First-principles data

1. B2Mo2Pt (space group Immm): PBEsol bulk modulus 310 GPa
2. Ir4ScY (space group F-43m): PBEsol bulk modulus 228 GPa
3. Ca2BiSbO6 (space group R3): SevenNet-0 (machine-learned potential) bulk modulus 110 GPa
4. Au2CaMg (space group P4/mmm): HSE06 bulk modulus 63 GPa
5. CaCdHP (space group R-3m): PBEsol bulk modulus 56 GPa
6. Ta2AgAl (space group I4/mmm): PBEsol bulk modulus 172 GPa
7. Mg2MoPt3 (space group P4/mmm): PBEsol bulk modulus 174 GPa
8. BiIn2O6Sb (space group R3): r²SCAN bulk modulus 50 GPa
9. InGa2Bi3 (space group I-4m2): PBEsol bulk modulus 40 GPa
10. AsMg4N6P (space group Cm): PBEsol bulk modulus 146 GPa
11. S3Se3Sn2Ti (space group P3m1): HSE06+D3(BJ) bulk modulus 44 GPa
12. F4La2SrTe2 (space group I4/mmm): SevenNet-0+D3(BJ) (machine-learned potential) bulk modulus 61 GPa
13. AgBaPdSr (space group F-43m): HISS bulk modulus 30 GPa
14. IrNiTaZn (space group I-4m2): SevenNet-l3i5 (machine-learned potential) bulk modulus 204 GPa
15. CsKNa2Se2 (space group P4mm): PBEsol bulk modulus 21 GPa
16. CdMg2S2Se (space group Imm2): PET-OMat-S (machine-learned potential) bulk modulus 50 GPa
17. NaLiTa2S4 (space group P-3m1): PBEsol bulk modulus 89 GPa
18. N5NbTa3V (space group P3m1): PBEsol bulk modulus 351 GPa
19. AgAuZr2 (space group Pmmm): PBEsol bulk modulus 129 GPa
20. RuV5 (space group Cmmm): PBEsol bulk modulus 228 GPa
21. Cu4FeRh (space group Amm2): PBEsol bulk modulus 185 GPa
22. Co2GdIrPt2 (space group Imma): PBEsol bulk modulus 185 GPa
23. ordered SnS0.4Te0.6 (space group Cm): PBEsol bulk modulus 46 GPa
24. Ga2LaSi2 (space group P-3m1): PBEsol bulk modulus 75 GPa